Computed values

Calculations on diffusion of the Si self-interstitial along the coincidence interface of Si-terminated CoSi2(111) with Ru(0001) (7:13 surface unit cells, twist angle 5.2°, in-plane strain in Ru of 2% and 2%) with RPBE (remark: the same calculation in r2SCAN missed its lab check; an idealized interface; metastable, as the host can rebuild around the defect; the defect's lowest form includes an antisite, and might come apart) yield a segregation energy from the same defect in bulk CoSi2 (negative if bound) of -1.27 eV.
With r2SCAN, we obtain for diffusion of the pair of substitutional Cl and a vacancy on Co sites along the coincidence interface of Si-terminated CoSi2(111) with Si-terminated 3C-SiC(111) (coincidence-site match of 9:13 surface cells, θ = 13.9°, SiC strain 1.5%, 1.5%) (remark: this method missed its lab check; an idealized interface) a segregation energy from the same defect in bulk CoSi2 (negative if bound) of -2.60 eV.